Simulation summary

| Compound | Symmetry | Case | Method | Epitaxial strain on sapphire(0001) (best simple lattice match) [%] |
|---|---|---|---|---|
| CrRuO4 | P2/c | substrate: sapphire(0001) | r2SCAN+U | 10.8 |